Computed values

formula & space group & method & enthalpy of formation [eV/atom] \\
\hline
RaBaPt & R-3m & r2SCAN+rVV10 & -0.63 \\
tetragonal InP3N6 & I-42d & r2SCAN meta-GGA & -0.46 \\
monoclinic In4(P2O7)3 & C2 & r2SCAN meta-GGA & -2.23 \\
Tl3CaHgTa3O14 & R-3m & r2SCAN+rVV10 & -2.18 \\
monoclinic Sc5Pt26Te10 & P2/m & r2SCAN meta-GGA & -0.70 \\
cubic perovskite CsHgF3 & - & r2SCAN meta-GGA & -2.20 \\
orthorhombic Tl2CaCdF6 & Pmma & r2SCAN+rVV10 & -2.79 \\
monoclinic CsCa2W2ReO12 & C2/c & r2SCAN meta-GGA & -2.56 \\
Ba2PbTiO6 & Pc & r2SCAN meta-GGA & -2.64 \\
rhombohedral HgTiO3 (mercury titanate) & R-3 & r2SCAN meta-GGA & -2.10 \\
AlTi4Ge2AsO16 & Pmma & r2SCAN+rVV10 & -2.69 \\
CaFeSnSb2(PO4)6 & R3 & r2SCAN+U & -2.32 \\
Ba2Zr11ZnAl2Bi2 & I4/mmm & r2SCAN meta-GGA & -0.38 \\
CsSc12Si2Te12 & P2/m & r2SCAN+rVV10 & -1.30 \\
monoclinic NaAgNi2V2O8 & P21/m & r2SCAN+rVV10 & -1.88 \\
rhombohedral Zr3Sb2N2 & R-3m & r2SCAN meta-GGA & -1.23 \\
orthorhombic HTeO3 & Pna21 & r2SCAN+D4 & -1.07 \\
GaAl2Te3 & Cmc21 & r2SCAN+D4 & -0.44 \\
orthorhombic Ba2Bi2O5 & Pbam & r2SCAN meta-GGA & -2.07 \\
Te16SeO47 & C2 & r2SCANh & -0.84 \\
ScRe3N6 & P6322 & r2SCAN meta-GGA & -0.64 \\
monoclinic FeNiB & C2 & r2SCAN meta-GGA & -0.22 \\
tetragonal Rb4Ir4Pt4Ge3SiAs4 & P4mm & r2SCAN meta-GGA & -0.52 \\
Hf2ZrC2N & P4/nmm & DFT (PBEsol) & -1.32 \\